Compound, Symmetry, Theory, Result
orthorhombic Nb3WMn4, #47, r²SCAN, Fermi-level DOS projected onto Nb 4d orbitals (per eV per Nb atom) 0.27; Fermi-level DOS projected onto W 5d orbitals (per eV per W atom) 0.42; Fermi-level DOS projected onto Mn 3d orbitals (per eV per Mn atom) 0.37
MgCu4Al, F-43m, r²SCAN, E_form -0.13 eV per atom
Rb3CePu2Se6, C2/m, r²SCAN+rVV10 shifted to the HSE06 gap, refractive index in the long-wavelength limit 2.15; ε∞ 4.62; n(589 nm) 2.26; Δn(λ → ∞) 0.175; refractive-index anisotropy at 589 nm 0.253; energy at which direct absorption first reaches 1 per micrometre 2.31 eV
orthorhombic Y4SnTe3, #65, r²SCAN+rVV10, free-carrier plasma frequency 4.06 eV; root-mean-square Fermi velocity 6.95 ×10⁵ m/s; resistivity–mean free path product (ρλ) 21.6 ×10⁻¹⁶ Ω m²; lowest plasma frequency ωp 3.99 eV; maximum plasma frequency 4.16 eV; ρ0λ along the best axis 21.1 ×10⁻¹⁶ Ω m²